CoIn5 (100) (No. 140), t_film = 3.5 Å by PBEsol (remark: doubtful) -> magnetic moment 0.1 μ_B/atom
Ga2AlAs3 (100) (No. 5), t_film = 12.0 Å by HSE06 -> theoretical minimum direct band gap 1.622 eV
CsFe2Se3 (Cmcm), (110) surface, 22.1 Å film by HISS -> largest single-site spin moment (m_max) 3.198 μ_B
SrHfV2O8 (No. 12), nitrogen-for-oxygen substitution (site 2 of 3), site fraction 1/32 by r²SCAN+rVV10 -> theoretical E_LUMO − E_HOMO 1.096 eV
Cr4Hf2Ge5 (No. 72) by PBEsol -> DOS within ~0.4 eV of E_F 0.783 states/eV per atom
V2Pd (100) (No. 129), t_film = 5.9 Å by LDA (remark: doubtful: it includes the strain energy of another functional's geometry) -> surface energy 3.1 J m-2
BaNiGa2 (Cmcm) by r²SCAN -> unit-cell edge length a 4.090 Å, b lattice parameter 12.08 Å, c lattice constant 7.105 Å, density 6.350 g/cm^3, average nearest-neighbour interatomic distance 2.642 Å, shortest interatomic distance d_min 2.454 Å
MgAu4Zn2Al (R-3m), Ge substituting for Al, 1 in 4 by HSE06 -> DOS within ~0.4 eV of E_F 0.220 states/eV per atom
orthorhombic BeSiN2 (Pna21), Se substituting for Be, 1 in 8 by HISS -> theoretical largest eigenvalue gap in the neighborhood of the Fermi level 3.460 eV, theoretical E_LUMO − E_HOMO 3.460 eV
Cd2Mn3O8 (110) (No. 12), t_film = 10.0 Å by HSE06 (remark: not the ground state) -> magnetic moment 0.7 μ_B/atom
LuRhSn (10-10) (No. 189), t_film = 13.0 Å by HSE06 (remark: doubtful) -> DOS within ~0.2 eV of E_F 0.510 states/eV per atom
RbK2SbBr6 (No. 146), selenium-for-bromine substitution (site 2 of 2), site fraction 1/18 by PET-OMat-S (machine-learned potential) -> substitution energy 2.3 eV
Pt4SSe7 (No. 156), rhodium-for-platinum substitution (site 4 of 4), site fraction 1/12 by r²SCAN+SOC -> DOS within ~0.4 eV of E_F 0.153 states/eV per atom
MnCo4In3 (No. 12) by PBEsol+DMFT -> largest persistent d-electron local moment in the paramagnet 3.674 μ_B, largest instantaneous d-shell magnetic moment 3.808 μ_B
BaYCo4P4 (No. 123) by PET-OMat-S (machine-learned potential) (remark: without LO-TO splitting) -> highest Γ-point phonon frequency 359 cm-1
orthorhombic SiS2 (Ibam), Ir substituting for Si, 1 in 16 by LDA -> total spin magnetic moment of the cell 1 μ_B, largest single-site spin moment (m_max) 0.400 μ_B
SrZn2As2 (100) (No. 139), t_film = 8.0 Å by r²SCAN -> electron affinity χ 3.5 eV
Ru2Ni3Cu2 (11-20) (No. 160), t_film = 5.2 Å by PBEsol -> WF 4.6 eV
Ti8Nb (No. 139) by PBEsol (remark: without LO-TO splitting) -> highest Γ-point phonon frequency 233 cm-1
TlMnVCl6 (11-20) (No. 149), t_film = 6.3 Å by PBEsol -> largest single-site spin moment (m_max) 4.245 μ_B
MoIr3 (P63/mmc), Mn substituting for Mo, 1 in 6 by HISS -> DOS within ~0.4 eV of E_F 0.344 states/eV per atom, degree of spin polarisation around E_F 2.12 %, total spin magnetic moment of the cell 4.724 μ_B, largest single-site spin moment (m_max) 4.330 μ_B
BiInS3 (001) (No. 62), t_film = 19.5 Å by r²SCAN+SOC -> electron affinity χ 4.6 eV
Zr2TiRh3 (Immm), neutral Rh-on-Zr antisite, 36-atom cell by HSE06 -> DOS within ~0.4 eV of E_F 0.415 states/eV per atom
Ge2MnSe4 (R-3m) by r²SCAN+rVV10 (remark: doubtful: two programs disagree under rVV10) -> degree of spin polarisation around E_F 42.44 %
MgZn6O7 (No. 8), neutral hydrogen at an interstitial site, 28 atoms per supercell, pure elements as reference by HSE06 (remark: doubtful: it includes the strain energy of another functional's geometry) -> formation energy E_f 1.9 eV
Lu3TeSe2H3 (R32) by PBEsol -> average ε_∞ 10.41, zero-frequency electronic refractive index (directional average) 3.227
BaCuSi (100) (No. 129), t_film = 6.2 Å by HSE12+SOC (remark: doubtful) -> WF 2.2 eV
enargite-type Cu3SbS4, cadmium-for-antimony substitution, site fraction 1/4 by MACE-MPA-0 (machine-learned potential) -> substitution energy -0.3 eV
Sr2Rh (311) (No. 225), t_film = 10.9 Å by SCAN+rVV10 -> theoretical electronic band gap 0.0 eV
Hf5TiN6 (No. 187), zirconium-for-hafnium substitution (site 3 of 3), site fraction 1/20 by PBEsol -> DOS within ~0.4 eV of E_F 0.252 states/eV per atom
Sc4RuCo (I422), (100) surface, 15.6 Å film by r²SCAN -> average nearest-neighbour interatomic distance 2.557 Å, geometric slab thickness excluding atomic radii 14.71 Å, shortest interatomic distance d_min 2.372 Å
Ba3In5 (No. 194), neutral indium-site vacancy (10-fold site), in the barium-rich limit, using a cell of 32 atoms by HSE06 (remark: doubtful: it includes the strain energy of another functional's geometry) -> formation energy E_f 0.7 eV